DD-PBE0 on HSE06 geometries predicts that hafnium-site titanium (TiHf) in ferroelectric orthorhombic hafnia (charge +1, spin 1/2, about C1 symmetry, nucleus: O with 3 Hf at 2.05 to 2.16 Å, 2.73 Å from the atom with the most spin) (remark: a lower, rearranged state exists; the electron may be partly the host's own) has an isotropic ¹⁷O hyperfine coupling a of -5.25 MHz, an axial ¹⁷O hyperfine coupling b (A∥ = a + 2b) of -6.39 MHz, a quadrupole coupling eQVzz/h of ¹⁷O of 0.98 MHz and a net spin on the atom (in its Voronoi cell) of 0.036 electrons.